Within r2SCAN, TeSePtS6 in Cm is found to have a computed band-gap energy of 0.69 eV.
Within WC, CuZnHgBSe4 in C2 is found to have a computed band-gap energy of 0.20 eV.
Within vdW-DF-cx, Y4N2STe2 in C2/m is found to have a computed band-gap energy of 0.72 eV.
Zn4SSe3 in Cm was studied in HSE06, where its computed band-gap energy equals 2.46 eV.